| compound | space group | system | functional | remark | result |
|---|---|---|---|---|---|
| solid In(Me)3 | - | molecular crystal, space group R3 | PBE0-D4//rev-vdW-DF2 | the same calculation in rev-vdW-DF2 missed its lab check on differences between like compounds; melting and decomposition are ignored; this method overstates metal-organics' vapor pressures, on average over tenfold; a very soft mode may overstate the entropy and pressure | log10 of the vapor pressure in Pa (-75 °C) -1.7; log10 of the vapor pressure in Pa (-25 °C) 1.6; log10 of the vapor pressure in Pa (25 °C) 3.8; sublimation temperature at a vapor pressure of 1 Torr 258 K |
| reaction RuF* → Ru* + F* on Ru(0001) precovered with 9.8 NH per nm² | - | simulation cell of 1.02 nm² in the surface plane | harmonic transition-state theory on r2SCAN+rVV10//rev-vdW-DF2 | the same calculation in rev-vdW-DF2 missed its lab check on clean surfaces' barriers; the barrier may be too high, as the path starts above the reactants' lowest state | log10 of the forward rate constant in s⁻¹ (200 °C) -3.5; log10 of the forward rate constant in s⁻¹ (300 °C) -0.7; log10 of the forward rate constant in s⁻¹ (400 °C) 1.3 |
| gaseous TaCl | - | - | PBE0-D3(BJ) | spin-orbit coupling is treated only roughly; a ground state's spin is unsure | Ta-Cl distance (centre to ligand) 2.248 Å; intrinsic atomic orbital charge on the central Ta 0.32 e; Bader charge on the central Ta 0.60 e |
| GaSb (gallium antimonide) | F4̄3m, no. 216 | Te_Sb at the (110) APB, q = +1 | PBEsol on rescaled r2SCAN geometries (VASP) | not checked against measurements | segregation energy (on the site nearest the fault plane, negative if bound) 0.207 eV; segregation energy (on the lowest site near the fault, negative if bound) -0.022 eV |
| amorphous Ga-Zn oxide (Ga:Zn = 5:1) | - | Ga atom (with a share of the trapped electrons; neighbours O at 1.83, 1.88 and 1.98 Å; nearest metal Ga at 2.44 Å; 1.7 Å from the defect) at an O vacancy holding one H (charge -1; as H on metal; the missing O was bonded to 3 Ga; nearest metals Ga at 1.5 Å, Ga at 1.7 Å, Ga at 1.9 Å, Ga at 3.3 Å and Ga at 3.5 Å) | LAK on r2SCAN geometries | such values missed their lab check; a learned potential made the glass; metals trap two of the electrons, and in HSE06 such forms are almost never as stable as charge +1 | quadrupole coupling C_Q of ⁷¹Ga 27.9 MHz; field-gradient asymmetry η 0.64 |
| oxygen vacancy in amorphous In–Ga–Zn–O (In:Ga:Zn = 1:2:1) | - | averaged over 6 sites, each O site surrounded by 2 Ga + 1 Zn, Fermi level at the conduction band minimum, referenced to ½O₂ | hybrid DFT (HSE06) | a learned potential made the glass; not checked against measurements | formation energy (charge +2) 4.12 eV |
| alpha-quartz SiO2 | P3221 | vacancy of Si, net spin 1 μB at charge -1 and 0 μB at charge -2, in a metastable form at charge -2 | DFT (r2SCAN) | one charge is never the lowest (negative U); such energies were too low in their lab check | vertical emission energy if radiative (electron capture at charge -1) 1.93 eV; vertical photoionization energy (electron release from charge -2) 4.22 eV; vertical emission energy if radiative (hole capture at charge -2) 2.39 eV; vertical photoionization energy (hole release from charge -1) 4.68 eV |
| formation of [Ga(NH₃)₆]³⁺ from [Ga(NH₃)₅(H₂O)]³⁺ and NH₃ in water with loss of H₂O | - | - | ωB97M-V/C-PCM//B3LYP-D4 with no outer waters | the same calculation in ωB97M-V/SMD missed its lab check | log10 of the binding constant at 25 °C 4.3 |